Computed values

alpha-quartz silica (P3<sub>2</sub>21), Ge<sub>Si</sub>-Ge<sub>Si</sub> pair, charge -1, spin 1/2, about C1 symmetry, nucleus: Ge with 4 O at 1.79 to 1.92 Å, part of the defect and with the most spin | DD-PBE0 on HSE06 geometries (remark: this charge is never the stable one) | integrated spin magnetization in the atom's Voronoi volume 0.424 electrons
diamond cubic Si (Fd-3m), Ge on Si's site next to Zn on Si's site, charge -1, spin 1/2, about Cs symmetry, nucleus: Si with 4 Si at 2.36 Å, 3.81 Å from the atom with the most spin, mean of 2 alike | PBEsol on HSE06 geometries (remark: sensitive to the k-mesh) | integrated spin magnetization in the atom's Voronoi volume 0.031 electrons
m-hafnium oxide, Ta<sub>i</sub>, charge 0, spin 1/2, about C1 symmetry, nucleus: Ta with 6 O at 2.07 to 2.35 Å and 3 Hf at 2.60 to 2.83 Å, part of the defect and with the most spin | hybrid DFT (HSE06) | integrated spin magnetization in the atom's Voronoi volume 0.368 electrons | s-projected spin magnetization within the atom's PAW sphere 0.100 electrons | atomic p spin population ρ<sub>p</sub> (PAW sphere) 0.012 electrons | integrated d spin density inside the atomic PAW sphere 0.271 electrons | f component of the site's PAW-sphere spin magnetisation 0.003 electrons
3C-silicon carbide, V<sub>Si</sub>, 3C polytype, charge +1, spin 1/2, about C2v symmetry, nucleus: Si with 4 C at 1.85 to 1.90 Å, 1.85 Å from the atom with the most spin, mean of 6 alike | PBEsol on HSE06 geometries (remark: a lower, rearranged state exists; the state is in doubt; may be spin-contaminated) | integrated spin magnetization in the atom's Voronoi volume 0.009 electrons
β-silicon nitride, Al<sub>Si</sub>-O<sub>i</sub> pair, charge 0, spin 1/2, about C1 symmetry, nucleus: Si with 4 N at 1.72 to 1.74 Å, 3.07 Å from the atom with the most spin | DD-PBE0 on HSE06 geometries | integrated spin magnetization in the atom's Voronoi volume 0.001 electrons